With r2SCAN, we obtain for Mg5In2 in Ibam an elastic constant C11 of 74.5 GPa, an elastic constant C12 of 29.7 GPa, an elastic constant C13 of 34.3 GPa, an elastic constant C22 of 68.7 GPa, an elastic constant C23 of 32.4 GPa and an elastic constant C33 of 67.7 GPa. Calculations on CaPtAl6 in P4/mmm, no. 123 with r2SCAN yield an elastic constant C11 of 145 GPa, an elastic constant C12 of 35.5 GPa, an elastic constant C13 of 69.5 GPa, an elastic constant C33 of 132 GPa, an elastic constant C44 of 49.7 GPa and an elastic constant C66 of 37.4 GPa. With r2SCAN, we obtain for Hf7N8 in P-1, no. 2 an elastic constant C44 of 166 GPa, an elastic constant C55 of 180 GPa, an elastic constant C66 of 171 GPa, an elastic constant C14 of 3.7 GPa, an elastic constant C15 of 21.6 GPa and an elastic constant C16 of 13.7 GPa. With r2SCAN, we obtain for Y12Ni5Ga in Immm, no. 71 an elastic constant C11 of 95.8 GPa, an elastic constant C12 of 36.7 GPa, an elastic constant C13 of 43.8 GPa, an elastic constant C22 of 97.0 GPa, an elastic constant C23 of 35.7 GPa and an elastic constant C33 of 103 GPa. With r2SCAN, we obtain for CrSn2 in Fddd, no. 70 an elastic constant C11 of 75.3 GPa, an elastic constant C12 of 37.2 GPa, an elastic constant C13 of 41.3 GPa, an elastic constant C22 of 92.9 GPa, an elastic constant C23 of 41.9 GPa and an elastic constant C33 of 104 GPa. Calculations on Co4Ga3Al in P4/mmm, no. 123 with r2SCAN yield an elastic constant C11 of 254 GPa, an elastic constant C12 of 151 GPa, an elastic constant C13 of 138 GPa, an elastic constant C33 of 322 GPa, an elastic constant C44 of 130 GPa and an elastic constant C66 of 141 GPa. With r2SCAN, we obtain for Zn3As2O6 in Pbam an elastic constant C11 of 52.8 GPa, an elastic constant C12 of 45.9 GPa, an elastic constant C13 of 30.1 GPa, an elastic constant C22 of 105 GPa, an elastic constant C23 of 65.5 GPa and an elastic constant C33 of 104 GPa. With r²SCAN+rVV10, we obtain for Ag2OF3 in P-1 an elastic constant C11 of 170 GPa, an elastic constant C12 of 43.2 GPa, an elastic constant C13 of 42.7 GPa, an elastic constant C22 of 85.3 GPa, an elastic constant C23 of 45.3 GPa and an elastic constant C33 of 53.1 GPa. Calculations on La2PtZn3 in Pmm2 with r2SCAN yield an elastic constant C44 of 18.2 GPa, an elastic constant C55 of 14.5 GPa and an elastic constant C66 of 16.1 GPa. Calculations on Zr4SnGeC2 in P-6m2, no. 187 with r2SCAN yield an elastic constant C11 of 257 GPa, an elastic constant C12 of 75.1 GPa, an elastic constant C13 of 95.8 GPa, an elastic constant C33 of 264 GPa and an elastic constant C44 of 101 GPa. With r2SCAN, we obtain for Y3Rh2Ga4 in C2/m, no. 12 an elastic constant C11 of 149 GPa, an elastic constant C12 of 83.8 GPa, an elastic constant C13 of 51.9 GPa, an elastic constant C22 of 140 GPa, an elastic constant C23 of 86.9 GPa and an elastic constant C33 of 131 GPa. Calculations on CaLa2Ta2N6 in I4/mmm, no. 139 with r2SCAN yield an elastic constant C11 of 276 GPa, an elastic constant C12 of 140 GPa, an elastic constant C13 of 68.7 GPa, an elastic constant C33 of 232 GPa, an elastic constant C44 of 50.5 GPa and an elastic constant C66 of 143 GPa. Calculations on CdGa4P4S in R3m with r2SCAN yield an elastic constant C11 of 151 GPa, an elastic constant C12 of 47.2 GPa, an elastic constant C13 of 41.0 GPa, an elastic constant C33 of 172 GPa, an elastic constant C44 of 38.4 GPa and an elastic constant C14 of -12.4 GPa. Calculations on Sc3Pd2Ga in P4/mmm with r2SCAN yield an elastic constant C11 of 147 GPa, an elastic constant C12 of 80.5 GPa, an elastic constant C13 of 94.3 GPa, an elastic constant C33 of 121 GPa, an elastic constant C44 of 52.9 GPa and an elastic constant C66 of 48.8 GPa. Calculations on Zr4MnNiP2 in Pm with r2SCAN yield an elastic constant C11 of 269 GPa, an elastic constant C12 of 90.0 GPa, an elastic constant C13 of 82.7 GPa, an elastic constant C22 of 245 GPa, an elastic constant C23 of 104 GPa and an elastic constant C33 of 216 GPa. Calculations on FePt5 in C2/m, no. 12 with r2SCAN yield an elastic constant C44 of 63.0 GPa, an elastic constant C55 of 97.0 GPa, an elastic constant C66 of 100 GPa, an elastic constant C15 of -12.2 GPa, an elastic constant C25 of 12.9 GPa and an elastic constant C35 of 5.3 GPa.